First-principles data

| Compound | Symmetry | Functional | Remark | Result |
|---|---|---|---|---|
| TaWC | P3m1 | vdW-DF-cx | - | density of states within about 0.2 eV of the Fermi level 0.332 states/eV per atom; mean Fermi velocity 6.712 10⁵ m/s |
| MgZnSn | F-43m | DFT (PBEsol) | - | bulk modulus 55 GPa |
| CsRb2Cl3 | P-3m1 | DFT (PBEsol) | - | density 3.661 g/cm³; mean distance to the nearest neighbour 3.378 Å; lattice constant a 5.586 Å; lattice constant c 6.884 Å; mean distance from Cs to its 8 nearest neighbours 3.447 Å; mean distance from Rb to its 8 nearest neighbours 3.419 Å |
| Ca2SeS | P4/mmm | DFT (PBE) | doubtful: it includes the strain energy of another functional's geometry | energy of mixing from CaS and CaSe in the Fm-3m structure 16.59 meV/atom |